First-principles data

Formula; Symmetry; Theory; Remark; B_0 [GPa]
BaLaFeSnO₆; Pc, monoclinic; PET-OMat-S (machine-learned potential); not the ground state; 142